| Crystal | Space group | System | Method | Remark | Result |
|---|---|---|---|---|---|
| SnSSe | P6$_{3}$mc | sheet, 3-layer | LAK | - | directionally averaged hole effective mass (harmonic mean) 0.450 m₀ |
| Mg$_{4}$La$_{4}$N$_{4}$S$_{3}$O | Cm | - | vdW-DF2 | doubtful | directionally averaged hole effective mass (harmonic mean) 1.531 m₀ |
| zinc cyanamide | I-42d | - | hybrid DFT (HSE06) | doubtful | directionally averaged hole effective mass (harmonic mean) 2.046 m₀ |
| Sn$_{2}$SSe$_{3}$ | P2/m | - | r2SCAN+D3(BJ) | doubtful | directionally averaged hole effective mass (harmonic mean) 0.822 m₀ |
| Cs$_{6}$P$_{2}$Se$_{5}$S | Cm | - | DFT (PBEsol) | doubtful | directionally averaged hole effective mass (harmonic mean) 1.639 m₀ |
| CoPTe | P2$_{1}$3 | - | DFT (r2SCAN) | - | directionally averaged hole effective mass (harmonic mean) 0.335 m₀ |
| Ga$_{4}$NbVP$_{2}$O$_{16}$ | I-4 | - | DFT (r2SCAN) | doubtful | directionally averaged hole effective mass (harmonic mean) 7.472 m₀ |
| MgGaAlS$_{3}$Te | P1 | - | PBEsol+D3(BJ) | - | directionally averaged hole effective mass (harmonic mean) 1.168 m₀ |
| KRbSn$_{2}$S$_{2}$O | C2/m | - | DFT (r2SCAN) | - | directionally averaged hole effective mass (harmonic mean) 0.306 m₀ |
| Pb$_{3}$CdS$_{4}$ | Imm2 | - | SG4 | - | directionally averaged hole effective mass (harmonic mean) 0.287 m₀ |
| Rb$_{2}$SrZn$_{2}$Se$_{3}$S | Cm | - | DFT (r2SCAN) | - | directionally averaged hole effective mass (harmonic mean) 0.836 m₀; ΔE$_{mix}$ vs. C2/m Rb$_{2}$SrZn$_{2}$S$_{4}$ and C2/m Rb$_{2}$SrZn$_{2}$Se$_{4}$ 9.602 meV per atom |
| Ba4Cu8Te5Se3 | Pm | - | DFT (r2SCAN) | - | directionally averaged hole effective mass (harmonic mean) 0.391 m₀ |
| Ba$_{3}$Sc$_{2}$Bi$_{4}$ | C2/m | - | DFT (PBEsol) | doubtful: the gap is so narrow that the bands may be inverted | directionally averaged hole effective mass (harmonic mean) 0.413 m₀ |
| AgCuAl$_{2}$Te$_{4}$ | I-42m | - | DFT (PBEsol) | - | directionally averaged hole effective mass (harmonic mean) 0.205 m₀; polycrystalline shear modulus in the Voigt-Reuss-Hill approximation 20.51 GPa; Young's modulus E in the Hill approximation 54.65 GPa; single-crystal elastic constant C11 71.62 GPa; single-crystal elastic constant C12 46.58 GPa |
| Rb2NiH4 | I4/mmm | - | DFT-LDA | doubtful | directionally averaged hole effective mass (harmonic mean) 8.967 m₀ |
| InAl$_{2}$NP$_{2}$ | I-4m2 | - | DFT (r2SCAN) | - | directionally averaged hole effective mass (harmonic mean) 0.270 m₀ |